tetragonal HfPdCo (space group I4mm) by DFT (r2SCAN) => volumetric mass density 12.10 g/cm³, mean nearest-neighbour (NN) spacing 2.708 Å, lattice parameter a 3.265 Å, lattice parameter c 8.855 Å, ⟨d⟩ from the Co site to its 10 NNs 2.773 Å
orthorhombic cobaltic oxide (space group Cmcm) by DFT (r2SCAN) (remark: not the ground state) => volumetric mass density 6.481 g/cm³, mean nearest-neighbour (NN) spacing 1.895 Å, lattice parameter a 2.823 Å, cell parameter along the b axis 9.117 Å, lattice parameter c 6.604 Å, average distance from the Co site to its first coordination shell 2.043 Å [measured: Co2O3 (phase not stated): density = 5.18 g/cm³ (288 to 298 K)]
rhombohedral PdCo3Ni3 (space group R3m) by DFT (r2SCAN) => volumetric mass density 9.581 g/cm³, mean nearest-neighbour (NN) spacing 2.461 Å, lattice parameter a 2.532 Å, lattice parameter c 43.03 Å, ⟨d⟩ from the Pd site to its 12 NNs 2.597 Å
orthorhombic AgCuHgSnSe4 (space group Ama2) by DFT (r2SCAN) => volumetric mass density 6.323 g/cm³, mean nearest-neighbour (NN) spacing 2.497 Å, lattice parameter a 8.268 Å, cell parameter along the b axis 8.251 Å, lattice parameter c 12.42 Å
orthorhombic Ga4AlAsP4 (space group Imm2) by DFT (r2SCAN) => volumetric mass density 4.036 g/cm³, mean nearest-neighbour (NN) spacing 2.374 Å, lattice parameter a 3.889 Å, cell parameter along the b axis 3.889 Å, lattice parameter c 27.46 Å, ⟨d⟩ from the P site to its 4 NNs 2.369 Å
cubic KPbTa2O6 (space group Fm-3m), +2% uniaxial strain along [110] by DFT (r2SCAN) => volumetric mass density 8.900 g/cm³, mean nearest-neighbour (NN) spacing 2.175 Å, minimum first-shell distance around Pb 2.817 Å, longest Pb–neighbour distance in the first coordination sphere 2.903 Å, average strain perpendicular to the loading direction -0.635 %
Ag2PbHfO4 (space group P-6m2) by DFT (r2SCAN) => volumetric mass density 8.311 g/cm³, mean nearest-neighbour (NN) spacing 2.164 Å, lattice parameter a 3.849 Å, lattice parameter c 10.36 Å, ⟨d⟩ from the Hf site to its 2 NNs 1.964 Å
Ta4Zr3W (space group P4/mmm) by DFT (r2SCAN) => volumetric mass density 12.58 g/cm³, mean nearest-neighbour (NN) spacing 2.903 Å, lattice parameter a 3.302 Å, lattice parameter c 14.31 Å, ⟨d⟩ from the Zr site to its 8 NNs 2.995 Å
tetragonal CuPTe3 (space group P4_2/mnm) by DFT (PBEsol) => volumetric mass density 6.014 g/cm³, mean nearest-neighbour (NN) spacing 2.534 Å, lattice parameter a 5.611 Å, lattice parameter c 16.74 Å, average distance from the Te site to its first coordination shell 2.566 Å
La2Li3AlSn4 (space group P-4m2) by DFT (PBEsol) => volumetric mass density 5.897 g/cm³, mean nearest-neighbour (NN) spacing 2.786 Å, lattice parameter a 4.459 Å, lattice parameter c 11.34 Å, average distance from the Li site to its first coordination shell 2.686 Å
Ba2Sc3GaO8 (space group P3) by hybrid DFT (HSE06) => volumetric mass density 3.911 g/cm³, mean nearest-neighbour (NN) spacing 2.011 Å, lattice parameter a 5.624 Å, lattice parameter c 9.412 Å, ⟨d⟩ from the Sc site to its 4 NNs 1.956 Å
monoclinic Cd3Be3SSe5 (space group Cm) by hybrid DFT (HSE06) => volumetric mass density 4.977 g/cm³, mean nearest-neighbour (NN) spacing 2.332 Å, lattice parameter a 21.13 Å, cell parameter along the b axis 3.891 Å, lattice parameter c 6.422 Å, lattice angle β of the conventional cell 90.00 deg
orthorhombic BiGa3N4 (space group Pmm2) by DFT (r2SCAN) => volumetric mass density 7.361 g/cm³, mean nearest-neighbour (NN) spacing 2.003 Å, lattice parameter a 3.288 Å, cell parameter along the b axis 6.946 Å, lattice parameter c 4.683 Å, ⟨d⟩ from the Bi site to its 4 NNs 2.345 Å
tetragonal Ta4Cr3 (space group I4/mmm) by DFT (r2SCAN) => volumetric mass density 13.79 g/cm³, mean nearest-neighbour (NN) spacing 2.659 Å, lattice parameter a 3.104 Å, lattice parameter c 21.99 Å, ⟨d⟩ from the Cr site to its 8 NNs 2.671 Å
orthorhombic Ga4B3P7 (space group Imm2) by DFT (r2SCAN) => volumetric mass density 3.875 g/cm³, mean nearest-neighbour (NN) spacing 2.103 Å, lattice parameter a 3.539 Å, cell parameter along the b axis 24.77 Å, lattice parameter c 5.162 Å, ⟨d⟩ from the Ga site to its 4 NNs 2.318 Å
rhombohedral Ba2BiBr (space group R-3m) by hybrid DFT (HSE06) => volumetric mass density 5.331 g/cm³, mean nearest-neighbour (NN) spacing 3.494 Å, lattice parameter a 5.067 Å, lattice parameter c 23.69 Å, ⟨d⟩ from the Br site to its 6 NNs 3.605 Å
BeHg2Se2Te (space group P3m1) by DFT (PBEsol) => volumetric mass density 7.267 g/cm³, mean nearest-neighbour (NN) spacing 2.462 Å, lattice parameter a 4.204 Å, lattice parameter c 10.39 Å, ⟨d⟩ from the Hg site to its 4 NNs 2.657 Å
orthorhombic Cd2SnS3 (space group Immm) by DFT (r2SCAN) => volumetric mass density 5.597 g/cm³, mean nearest-neighbour (NN) spacing 2.733 Å, lattice parameter a 3.933 Å, cell parameter along the b axis 5.646 Å, lattice parameter c 11.75 Å, ⟨d⟩ from the Cd site to its 6 NNs 2.766 Å
orthorhombic SrPdSn4 (space group Cmcm) by DFT (r2SCAN) => volumetric mass density 7.130 g/cm³, mean nearest-neighbour (NN) spacing 2.928 Å, lattice parameter a 4.607 Å, cell parameter along the b axis 18.33 Å, lattice parameter c 7.377 Å, ⟨d⟩ from the Sr site to its 17 NNs 3.694 Å
monoclinic MoCo2PtSi5 (space group Cm) by DFT (r2SCAN) => volumetric mass density 7.194 g/cm³, mean nearest-neighbour (NN) spacing 2.349 Å, lattice parameter a 12.95 Å, cell parameter along the b axis 3.857 Å, lattice parameter c 5.567 Å, lattice angle β of the conventional cell 114.3 deg
rhombohedral ScTi2AlO6 (space group R3) by DFT (r2SCAN) => volumetric mass density 4.229 g/cm³, mean nearest-neighbour (NN) spacing 1.957 Å, lattice parameter a 5.114 Å, lattice parameter c 13.71 Å, ⟨d⟩ from the Al site to its 6 NNs 1.933 Å
A15 Nb3Si, -2.25% biaxial strain in the (001) plane by DFT (r2SCAN) => volumetric mass density 7.892 g/cm³, mean nearest-neighbour (NN) spacing 2.560 Å, minimum first-shell distance around Nb 2.420 Å, longest Nb–neighbour distance in the first coordination sphere 3.170 Å, out-of-plane strain normal to (001) 2.156 % [measured: unstrained Nb3Si (Ti3P type, P42/n): density = 7.52 g/cm³ (from lattice parameters)]
tetragonal CuHg2GaS4 (space group I-42m) by DFT (PBEsol) => volumetric mass density 6.293 g/cm³, mean nearest-neighbour (NN) spacing 2.360 Å, lattice parameter a 5.528 Å, lattice parameter c 11.44 Å, ⟨d⟩ from the Cu site to its 4 NNs 2.293 Å
Rh6AgAuZn4 (space group I4/mmm) by DFT (r2SCAN) => volumetric mass density 11.61 g/cm³, mean nearest-neighbour (NN) spacing 2.599 Å, lattice parameter a 4.194 Å, lattice parameter c 19.25 Å, average distance from the Rh site to its first coordination shell 2.772 Å
orthorhombic Ti3NbSi2 (space group Cmcm) by DFT (r2SCAN) => volumetric mass density 5.184 g/cm³, mean nearest-neighbour (NN) spacing 2.576 Å, lattice parameter a 4.979 Å, cell parameter along the b axis 8.689 Å, lattice parameter c 8.668 Å
LiZrCoSi (space group F-43m) by DFT (PBEsol) => volumetric mass density 5.926 g/cm³, mean nearest-neighbour (NN) spacing 2.564 Å, lattice parameter a 5.921 Å, ⟨d⟩ from the Co site to its 8 NNs 2.564 Å
cubic VCd3 (space group Pm-3m), -1% uniaxial strain along [110] by DFT (r2SCAN) (remark: not the ground state) => volumetric mass density 8.184 g/cm³, mean nearest-neighbour (NN) spacing 3.003 Å, minimum first-shell distance around V 3.003 Å, longest V–neighbour distance in the first coordination sphere 3.039 Å, average strain perpendicular to the loading direction 0.363 %
Cu4P3S4 (space group P-1) by DFT (r2SCAN) => volumetric mass density 3.939 g/cm³, mean nearest-neighbour (NN) spacing 2.147 Å, lattice parameter a 6.336 Å, cell parameter along the b axis 6.855 Å, lattice parameter c 10.20 Å, average distance from the S site to its first coordination shell 2.293 Å
triclinic SbS3 (space group P-1) by r2SCAN+D3(BJ) => volumetric mass density 3.333 g/cm³, mean nearest-neighbour (NN) spacing 2.227 Å, lattice parameter a 4.509 Å, cell parameter along the b axis 5.449 Å, lattice parameter c 8.906 Å, ⟨d⟩ from the Sb site to its 8 NNs 3.057 Å
orthorhombic SnSSe (space group Pmc2_1) by HSE06+D3 => volumetric mass density 5.068 g/cm³, mean nearest-neighbour (NN) spacing 2.607 Å, lattice parameter a 3.734 Å, cell parameter along the b axis 6.450 Å, lattice parameter c 12.50 Å
tetragonal TiRu2Ni (space group P4/mmm) by DFT (r2SCAN) => volumetric mass density 9.734 g/cm³, mean nearest-neighbour (NN) spacing 2.640 Å, lattice parameter a 3.779 Å, lattice parameter c 3.688 Å, ⟨d⟩ from the Ti site to its 12 NNs 2.651 Å
tetragonal HgSnSeTe (space group P4/mmm) by r2SCAN+rVV10 => volumetric mass density 8.024 g/cm³, mean nearest-neighbour (NN) spacing 2.957 Å, lattice parameter a 4.181 Å, lattice parameter c 6.224 Å, shortest interatomic distance involving Hg 2.957 Å